DFT results

According to r²SCAN, an O atom (bonded to 3 In and 1 Zn; 1.65 Å from the defect) at interstitial H (charge -1; as a hydroxyl; nearest metals In at 2.4 Å, In at 2.5 Å, Zn at 2.6 Å, In at 2.7 Å and In at 2.8 Å) in In-Zn-O in the amorphous phase (In:Zn at. ratio 2:1) (remark: such values missed their lab check; a learned potential made the glass; it may ionize in a larger cell; metals trap two of the electrons, and in HSE06 such forms are almost never as stable as charge +1; includes a lasting rearrangement of the glass) has a C_Q(¹⁷O) of -2.75 MHz and an asymmetry parameter of the nuclear quadrupole interaction of 0.50.
At the HSE06 on r2SCAN geometries level, an O atom (bonded to 3 In and 1 Ga; 3.01 Å from the defect) at two interstitial H from a split H2 (charge 0; as one H on metal and a hydroxyl; the metals nearest to either H are In at 1.7 Å, Ga at 2.5 Å, In at 2.7 Å, In at 2.8 Å and In at 3.0 Å) in amorphous In-Ga oxide (In:Ga = 2:1) (remark: such values missed their lab check; a learned potential made the glass) shows a C_Q(¹⁷O) of 2.46 MHz.
At the HSE06 on r2SCAN geometries level, an O atom (bonded to 3 Ga; 3.65 Å from the defect) at interstitial H (charge +1; as a hydroxyl; nearest metals Ga at 2.3 Å, Ga at 2.5 Å, Ga at 2.5 Å, Ga at 2.7 Å and Ga at 3.2 Å) in In-Ga-O in the amorphous phase (In:Ga at. ratio 1:5) (remark: such values missed their lab check; a learned potential made the glass) shows a C_Q(¹⁷O) of 5.65 MHz.
According to HSE06 on r2SCAN geometries, an O atom (bonded to 2 In and 2 Zn; 3.10 Å from the defect) at an O vacancy holding two H (charge 0; as two H on metals; the missing O was bonded to 2 In and 1 Zn; nearest metals Zn at 2.0 Å, In at 2.2 Å, In at 2.5 Å, Zn at 2.7 Å and In at 3.5 Å) in In-Zn-O in the amorphous phase (In:Zn at. ratio 5:1) (remark: such values missed their lab check; a learned potential made the glass; includes a lasting rearrangement of the glass) has a C_Q(¹⁷O) of -3.98 MHz.
At the HSE06 on r2SCAN geometries level, an O atom (bonded to 3 Ga; 3.40 Å from the defect) at interstitial H (charge -1; as a hydroxyl; nearest metals Ga at 2.4 Å, Ga at 2.5 Å, Ga at 2.7 Å, Ga at 3.3 Å and Ga at 3.3 Å) in amorphous form of Ga2O3 (remark: such values missed their lab check; a learned potential made the glass; metals trap two of the electrons; includes a lasting rearrangement of the glass) shows a C_Q(¹⁷O) of 6.23 MHz.
According to r²SCAN, an O atom (bonded to 3 In; 3.77 Å from the defect) at interstitial H (charge +1; as a hydroxyl; nearest metals Ga at 2.4 Å, In at 2.6 Å, Zn at 2.9 Å, In at 3.1 Å and In at 3.2 Å) in non-crystalline In–Ga–Zn oxide with [In]:[Ga]:[Zn] = 5:1:6 (remark: such values missed their lab check; a learned potential made the glass) has a C_Q(¹⁷O) of 5.41 MHz and an asymmetry parameter of the nuclear quadrupole interaction of 0.12.
According to LAK on r2SCAN geometries, an O atom (bonded to 1 In, 2 Ga and 1 Zn; 2.47 Å from the defect) at an O vacancy holding two H (charge +2; as one H on metal and a hydroxyl; the missing O was bonded to 1 In and 2 Ga; nearest metals Ga at 1.8 Å, In at 2.2 Å, Ga at 2.5 Å, Ga at 3.4 Å and Ga at 3.8 Å) in non-crystalline In–Ga–Zn oxide with [In]:[Ga]:[Zn] = 2:3:1 (remark: such values missed their lab check; a learned potential made the glass) has a C_Q(¹⁷O) of 1.41 MHz.
At the r²SCAN level, an O atom (bonded to 1 Ga and 3 Zn; 3.11 Å from the defect) at an O vacancy (charge 0; the missing O was bonded to 4 Zn; nearest metals Zn at 1.5 Å, Zn at 1.6 Å, Zn at 1.9 Å, Zn at 2.2 Å and Zn at 3.1 Å) in amorphous Ga-Zn oxide (Ga:Zn = 1:2) (remark: such values missed their lab check; a learned potential made the glass) shows a C_Q(¹⁷O) of 1.48 MHz and an asymmetry parameter of the nuclear quadrupole interaction of 0.70.
According to LAK on r2SCAN geometries, an O atom (bonded to 2 In and 1 Zn; to 2 In and 2 Zn without the defect; 2.70 Å from the defect) at an O vacancy (charge 0; the missing O was bonded to 1 In, 1 Ga and 2 Zn; nearest metals Ga at 1.7 Å, Zn at 2.0 Å, In at 2.4 Å, Zn at 2.5 Å and Ga at 3.2 Å) in amorphous In-Ga-Zn oxide (In:Ga:Zn = 3:2:1) (remark: such values missed their lab check; a learned potential made the glass) has a C_Q(¹⁷O) of 4.72 MHz.
At the r²SCAN level, an O atom (bonded to 1 Ga and 2 Zn at 1.81 to 1.98 Å) (the lower in coupling of 2 such) in Ga-Zn-O in the amorphous phase (Ga:Zn at. ratio 1:1) (pristine structure from quench run 5) (remark: such values missed their lab check; a learned potential made the glass) shows a C_Q(¹⁷O) of 4.70 MHz and an asymmetry parameter of the nuclear quadrupole interaction of 0.69.
At the r²SCAN level, an O atom (of a hydroxyl; neighbours Ga at 1.85 Å (which has 4 O), Ga at 1.87 Å (4 O); H at 1.053 Å; 1.05 Å from the defect) at interstitial H (charge +1; as a hydroxyl; nearest metals Ga at 2.2 Å, Ga at 2.4 Å, Ga at 2.6 Å, Ga at 3.1 Å and Zn at 3.3 Å) in Ga-Zn-O in the amorphous phase (Ga:Zn at. ratio 2:1) (remark: such values missed their lab check; a learned potential made the glass) shows a C_Q(¹⁷O) of 5.05 MHz and an asymmetry parameter of the nuclear quadrupole interaction of 0.40.
According to HSE06 on r2SCAN geometries, an O atom (bonded to 2 In and 2 Zn; 3.35 Å from the defect) at an O vacancy holding one H (charge +1; as H on metal; the missing O was bonded to 2 In and 2 Zn; nearest metals Zn at 1.9 Å, In at 2.0 Å, Zn at 2.3 Å, In at 2.4 Å and Zn at 3.3 Å) in amorphous In-Zn oxide (In:Zn = 1:2) (remark: such values missed their lab check; a learned potential made the glass) has a C_Q(¹⁷O) of -1.00 MHz.
At the r²SCAN level, an O atom (bonded to 1 In and 2 Ga; 3.78 Å from the defect) at an O vacancy holding two H (charge +2; as one H on metal and a hydroxyl; the missing O was bonded to 3 Ga; nearest metals Ga at 2.0 Å, Ga at 2.1 Å, Ga at 2.3 Å, Ga at 2.8 Å and Ga at 3.1 Å) in amorphous In-Ga oxide (In:Ga = 1:2) (remark: such values missed their lab check; a learned potential made the glass) shows a C_Q(¹⁷O) of 4.28 MHz and an asymmetry parameter of the nuclear quadrupole interaction of 0.78.
According to r²SCAN, an O atom (bonded to 4 In; 2.72 Å from the defect) at interstitial H (charge -1; as a hydroxyl; nearest metals In at 2.4 Å, In at 2.6 Å, In at 2.6 Å, In at 2.9 Å and In at 2.9 Å) in amorphous form of In2O3 (remark: such values missed their lab check; a learned potential made the glass; it may ionize in a larger cell; metals trap two of the electrons, and in HSE06 such forms are almost never as stable as charge +1; includes a lasting rearrangement of the glass) has a C_Q(¹⁷O) of 2.71 MHz and an asymmetry parameter of the nuclear quadrupole interaction of 0.69.
According to HSE06 on r2SCAN geometries, an O atom (bonded to 2 In and 1 Zn; to 3 In and 1 Zn without the defect; 3.88 Å from the defect) at interstitial H (charge +1; as a hydroxyl; nearest metals Zn at 2.4 Å, Ga at 2.4 Å, In at 2.4 Å, In at 2.5 Å and Zn at 2.6 Å) in non-crystalline In–Ga–Zn oxide with [In]:[Ga]:[Zn] = 5:1:3 (remark: such values missed their lab check; a learned potential made the glass) has a C_Q(¹⁷O) of 4.16 MHz.
According to LAK on r2SCAN geometries, an O atom (bonded to 2 In and 1 Ga; to 2 In and 2 Ga without the defect; 2.94 Å from the defect) at an O vacancy holding one H (charge +1; as H on metal; the missing O was bonded to 1 In, 2 Ga and 1 Zn; nearest metals Ga at 1.8 Å, In at 2.3 Å, Ga at 2.8 Å, Zn at 2.9 Å and Zn at 3.2 Å) in non-crystalline In–Ga–Zn oxide with [In]:[Ga]:[Zn] = 1:4:1 (remark: such values missed their lab check; a learned potential made the glass) has a C_Q(¹⁷O) of -3.19 MHz.
At the HSE06 on r2SCAN geometries level, an O atom (bonded to 1 In, 1 Ga and 1 Zn; 3.89 Å from the defect) at an O vacancy (charge +2; the missing O was bonded to 1 In, 1 Ga and 1 Zn; nearest metals In at 2.2 Å, Ga at 2.3 Å, Zn at 2.4 Å, Zn at 3.2 Å and Zn at 3.3 Å) in non-crystalline In–Ga–Zn oxide with [In]:[Ga]:[Zn] = 1:1:2 (remark: such values missed their lab check; a learned potential made the glass) shows a C_Q(¹⁷O) of 5.45 MHz.
According to LAK on r2SCAN geometries, an O atom (bonded to 2 Ga and 1 Zn; 3.82 Å from the defect) at interstitial H (charge -1; as a hydroxyl; nearest metals Ga at 2.3 Å, Ga at 2.5 Å, Ga at 2.6 Å, Zn at 2.7 Å and Ga at 2.9 Å) in Ga-Zn-O in the amorphous phase (Ga:Zn at. ratio 5:1) (remark: such values missed their lab check; a learned potential made the glass; metals trap two of the electrons) has a C_Q(¹⁷O) of 4.51 MHz.
At the r²SCAN level, an O atom (bonded to 1 In and 2 Zn at 1.97 to 2.08 Å) in In-Zn-O in the amorphous phase (In:Zn at. ratio 1:5) (pristine structure from quench run 6) (remark: such values missed their lab check; a learned potential made the glass) shows a C_Q(¹⁷O) of 3.03 MHz and an asymmetry parameter of the nuclear quadrupole interaction of 0.52.
At the HSE06 on r2SCAN geometries level, an O atom (bonded to 2 In and 1 Ga at 1.81 to 2.12 Å) in non-crystalline In–Ga–Zn oxide with [In]:[Ga]:[Zn] = 1:2:1 (pristine structure from quench run 7) (remark: such values missed their lab check; a learned potential made the glass) shows a C_Q(¹⁷O) of 5.36 MHz.
According to HSE06 on r2SCAN geometries, an O atom (bonded to 3 Ga; 3.05 Å from the defect) at an O vacancy with one H 2.6 Å away (charge -1; as H on metal; the missing O was bonded to 2 In and 1 Ga; the metals nearest to the vacant site are Ga at 1.6 Å, In at 1.9 Å, In at 2.0 Å, Ga at 3.6 Å and In at 3.7 Å) in amorphous In-Ga oxide (In:Ga = 1:1) (remark: such values missed their lab check; a learned potential made the glass; metals trap two of the electrons, and in HSE06 such forms are almost never as stable as charge +1) has a C_Q(¹⁷O) of 6.69 MHz.
According to r²SCAN, an O atom (bonded to 1 Ga and 2 Zn at 1.78 to 2.31 Å) in non-crystalline In–Ga–Zn oxide with [In]:[Ga]:[Zn] = 1:3:6 (pristine structure from quench run 6) (remark: such values missed their lab check; a learned potential made the glass; the sign means little, as η is near 1) has a C_Q(¹⁷O) of 4.36 MHz and an asymmetry parameter of the nuclear quadrupole interaction of 0.96.
According to HSE06 on r2SCAN geometries, an O atom (neighbours Zn at 1.89 Å (which has 4 O), In at 2.19 Å (6 O), In at 2.21 Å (5 O), In at 2.27 Å (5 O); 3.0 Å from the defect) at an O vacancy (charge 0; the missing O was bonded to 3 In and 1 Zn; nearest metals In at 2.0 Å, In at 2.1 Å, Zn at 2.5 Å, In at 2.7 Å and Zn at 2.9 Å) in non-crystalline In–Ga–Zn oxide with [In]:[Ga]:[Zn] = 3:1:1 (remark: such values missed their lab check; a learned potential made the glass; it may ionize in a larger cell; the sign means little, as η is near 1) has a C_Q(¹⁷O) of 1.83 MHz and an asymmetry parameter of the nuclear quadrupole interaction of 0.93.
According to r²SCAN, an O atom (bonded to 1 Ga and 3 Zn at 1.87 to 2.07 Å) in non-crystalline In–Ga–Zn oxide with [In]:[Ga]:[Zn] = 1:1:4 (pristine structure from quench run 6) (remark: such values missed their lab check; a learned potential made the glass) has a C_Q(¹⁷O) of -2.65 MHz and an asymmetry parameter of the nuclear quadrupole interaction of 0.48.